{"formula": "MnAu9Cu2", "sg": "P4/mmm", "xc": "PBEsol+DMFT", "highest long-lived on-site d-electron moment in the paramagnetic (PM) phase [μB]": 3.992, "largest instantaneous d-shell magnetic moment [μB]": 4.063}
{"formula": "triclinic ordered NbMo0.5W0.5S3Se", "sg": "P1", "xc": "r²SCAN+D3(BJ)", "density of states within about 0.4 eV of the Fermi energy [states/eV per atom]": 0.416}
{"formula": "MoWN4", "sg": "P-6m2", "case": "+1% biaxial strain in the (11-20) plane", "xc": "HSE06 hybrid DFT", "computed energy gap [eV]": 1.35}
{"formula": "CoRh", "sg": "Pnma", "xc": "DFT (PBEsol)", "bulk modulus [GPa]": 237}